At the r2SCAN+rVV10 level, Ag2MgSbSe4 (I-4) shows a worst-axis ρ0λ of 161 ×10⁻¹⁶ Ω m² and a spin polarisation of the current of -16 %.

According to r²SCAN, Ta4CoAs (No. 124) has a 5d-projected electron count per Ta site in the occupied bands of 4.1, an occupied Ta 5d band centre relative to EF of -2.44 eV, a 3d-projected electron count per Co site in the occupied bands of 7.8, an occupied Co 3d band centre relative to EF of -2.50 eV, a 4s-projected electron count per As site in the occupied bands of 1.5 and an occupied As 4s band centre relative to EF of -12.86 eV.

At the r²SCAN level, NbMoMn4 (No. 216) shows an EFG tensor eigenvalue Vzz for Nb of -1.08 ×10²¹ V/m², an EFG asymmetry parameter η at the Nb site of 0.90, a Nb NQCC (absolute value) of 8.35 MHz, a highest Nb NQR frequency of 1.30 MHz, an EFG tensor eigenvalue Vzz for Mo of 2.86 ×10²¹ V/m² and an EFG asymmetry parameter η at the Mo site of 0.21.

According to r²SCAN, Sr2Pd4GaSb3 (No. 115) has a real dielectric function ε1(633 nm) of -6.1 and an absorptive part ε2 of the complex permittivity for 633 nm light of 9.4.